First-principles data

Pd segregated to the coincidence interface between Cu(111) and Al-terminated wurtzite AlN(0001), 1 solute per 0.72 nm², 13:9 surface unit cell match, twist angle 13.9°, AlN strain -2.2% and -2.2%
functional: RPBE
remark: not checked against measurements; an idealized interface, with no sites tried inside the AlN
energy change on moving the solute from a substitutional site in bulk Cu to the most stable segregation site: -0.37 eV

Ni at the coincidence interface of Cu(111) with Ta-terminated trigonal Ta2N(0001), substituting on the most open Cu site, one solute atom per 0.72 nm², matched at 13:9 surface cells, rotated by 13.9°, Ta2N strained by -1.2% and -1.2%
functional: DFT (r2SCAN)
remark: not checked against measurements; an idealized interface, with no sites tried inside the Ta2N
ΔE_seg (bulk Cu substitutional reference, negative = exothermic segregation): -0.24 eV